* W$_{2}$MoReSeS$_{7}$, 2D sheet: r2SCAN (remark: doubtful: it includes the strain energy of another functional's geometry) enthalpy of formation -0.8 eV/atom